DFT results

Q: What does DFT-PBEsol give for P_Se (site 1 of 2) in Pb8S5Se3 (space group P2/m, monoclinic) (substituted fraction x = 1/6) (remark: doubtful)?
A: The substitutional energy is 1.66 eV.